Q: What does r²SCAN give for B migration by the interstitial mechanism in W (Pm-3n) (at the highest saddle for diffusion in three dimensions, B next to 5 W)?
A: The minimum B-W distance is 1.97 Å, the distance from B to the nearest ideal W lattice site is 1.44 Å and the boron hopping distance is 1.57 Å.

Task: estimate the rev-vdW-DF2 result for the reaction CH3NCH2* → CH3NCH* + H* on Sc/Si-terminated ScSi(010) (axes c < a < b).
Answer: C-H separation at the saddle point for the dissociating bond 1.79 Å, ν$_{imag}$ of the transition state (magnitude, slab frozen) 725 cm-1, transition-state net Bader charge of the adsorbate -1.21 e and ZPE difference between transition state and initial state -0.14 eV

Task: estimate the PBEsol on HSE06 geometries result for Sc on Hf's site next to Si on Hf's site in HfZrO4 (Pc) (polar orthorhombic phase, Hf and Zr in alternate (001) planes, charge 0, spin 1/2, about C1 symmetry, nucleus: Sc with 7 O at 2.04 to 2.80 Å, part of the defect, 2.8 Å from the atom with the most spin) (remark: not checked against measurements; a lower, rearranged state exists).
Answer: ⁴⁵Sc quadrupolar coupling constant C$_Q$ -19.1 MHz

Task: estimate the harmonic transition-state theory on r2SCAN+rVV10//rev-vdW-DF2 result for the reaction Co(tmeda)Cl2* → Co(CH3N(CH2)CH2CH2N(CH3)CH3)Cl2* + H* on Si-terminated CoSi2(111) (tmeda: tetramethylethylenediamine) (remark: the same calculation in rev-vdW-DF2 missed its lab check on barriers; the barrier may be far too high, as the path may not begin at the reactant's lowest pose).
Answer: log10 k$_{fwd}$ (s⁻¹) at 200 °C 1.4, log10 k$_{fwd}$ (s⁻¹) at 300 °C 3.6 and log10 k$_{fwd}$ (s⁻¹) at 400 °C 5.2